{"compound": "H2 adsorbed on Al-terminated Al3Ta(110) precovered with 21.5 H per nm²", "system": "1.4 nm² cell", "method": "r2SCAN+rVV10//rev-vdW-DF2", "remark": "the same calculation in rev-vdW-DF2 missed its lab check on clean surfaces; the layer is metastable", "E_ads (negative if bound) [eV]": -0.07, "change in adsorbate binding energy from the clean surface (positive = weakened, negative = strengthened) [eV]": -0.02}
{"compound": "(V_N + F) near the interface of polar-oriented GaN with overlying SiO₂", "system": "distance from interface 1 3.9 Å, within GaN, (0001) Ga-face in contact with SiO₂", "method": "hybrid DFT (HSE06)", "remark": "one site in one model", "net spin magnetic moment in charge state 0 [μ_B]": 0.00, "shortest bond distance from the F atom, to a neighbouring Ga, charge state 0 [Å]": 1.895, "Q(F) from IAO analysis, charge state 0 [e]": -0.46}
{"compound": "the reaction Ni(iPr-dad)2* → Ni(CH3CH(CH3)NCHCHNC(CH3)CH3)(iPr-dad)* + H* on Al/Ni-terminated NiAl(110) precovered with 1.8 CH3CH(CH2)CH3 per nm²", "system": "1.64 nm² cell, iPr-dad: 1,4-diisopropyl-1,4-diazabutadiene", "method": "optB88-vdW//rev-vdW-DF2", "remark": "the same calculation in rev-vdW-DF2 missed its lab check on clean surfaces' barriers", "activation energy from the adsorbed reactant [eV]": 0.77, "transition-state energy relative to that on the clean surface, both referenced to the gas phase [eV]": -0.07}
{"compound": "reaction Rh(CH2CHCHCH2)(Cp)* → Rh(cyclo[CCHCHCHCH])(CH2CHCHCH2)* + H* on Rh(111) precovered with 12.7 H per nm²", "system": "simulation cell of 1.57 nm² in the surface plane", "method": "harmonic transition-state theory on RPBE//rev-vdW-DF2", "remark": "the barrier may be too high, as the path starts above the reactants' lowest state; may be too fast, as any rise to the separated fragments isn't counted", "log10 of the reactive uptake coefficient at 300 °C, excluding site blocking by the layer": -15.5}